Calculated properties

Task: estimate the r2SCAN+rVV10 result for the reaction O-H* + Ru(EtCp)2 → O-Ru(EtCp)* + EtCpH (Ru(EtCp)2 = bis(ethylcyclopentadienyl)ruthenium) at a full inhibitor layer of aniline (bound by aniline + OH* → C6H6N* + H2O; 4.6 per nm²), less one molecule per cell, on hydroxylated m-HfO₂(-111) (2.3 terminal OH/nm², 2.3 bridging OH/nm²) (A = 1.31 nm² per cell) (remark: not checked against measurements; from a constrained structure, not a true saddle).
Answer: apparent activation energy relative to the separated reactants 5.62 eV, ETS − EIS, with the adsorbed state as initial state (IS) 6.44 eV and ΔETS, inhibited minus uninhibited surface, each at its best site 4.70 eV